Crystal	Symmetry	Case	Theory	Result
defect chalcopyrite HgGa2Se4	I-4	-	G₀W₀@r2SCAN (with r2SCAN's spin-orbit coupling added)	computed G0W0+SOC direct band gap 1.97 eV; computed difference between the direct and fundamental band gaps (G0W0+SOC) 0.00 eV
Lu4Se5	I4/m, tetragonal	-	DFT-r2SCAN	minimum principal-axis plasma energy ħω_p,min 3.72 eV; solar absorptivity of a planar surface 58 %; luminous transmittance in daylight (200 nm film) 18 %
Li9Hg	R-3m, rhombohedral	-	DFT-r2SCAN	volume per atom 19 A^3/atom
ThVB4	Cmmm, orthorhombic	-	DFT-PBEsol	fully quasi-harmonic average linear thermal expansivity at 300 K using the PBEsol functional 5.1 ppm/K; PBEsol thermal expansion mode cancellation ratio −α_neg/α_pos at 300 K 0.0 %
ReB6	P-6m2, hexagonal	-	DFT-PBEsol	mass density 7.45 g/cm³; density of states at the Fermi level 0.28 per eV per atom
SiCF2	P3m1, trigonal	-	DFT-r2SCAN	volume per atom 13 A^3/atom
NaSn2As2	R-3m, rhombohedral	-	DFT-r2SCAN	mass density 5.25 g/cm³; E_hull (compound itself excluded from the hull) -12 meV/atom; cohesive energy (E_coh) 2.98 eV per atom; density of states at the Fermi level 0.30 per eV per atom
AcCl3	P63/m	gap: HSE06, wavelength: 589, thickness: 500	DFT-r2SCAN	computed Kane energy at the minimum direct band gap 0.00 eV
cubic perovskite potassium magnesium hydride	-	carriers: holes	PBEsol, with the gap widened to HSE06's	optical dielectric constant ε∞ with the gap opened to match HSE06 3.3; static dielectric constant with the band gap corrected to the HSE06 value 9.0
Na2Ti2As2N	I4/mmm	-	r2SCAN+rVV10	volume per atom 18 A^3/atom
Hf2TaAuB4	P-6m2, hexagonal	-	DFT-r2SCAN	volume per atom 12 A^3/atom
LiAg3O2	Ibam	-	DFT-HSE06	formation energy per atom -0.5 eV per atom
CsAg2PS4	I222, orthorhombic	-	r2SCAN+rVV10	formation energy per atom -0.6 eV per atom
CuBe2GaS4	I-42m, tetragonal	-	r2SCAN, of the electrons alone	optical index n 2.448; optical birefringence 0.021
Sr2PdSiC6	P-6m2, hexagonal	wavelength: 800, thickness: 10	PBEsol, from the optical spectrum	Drude plasma frequency 3.82 eV
β-silver cadmium iodide	I-4, tetragonal	-	r2SCAN+rVV10	formation energy per atom -0.4 eV per atom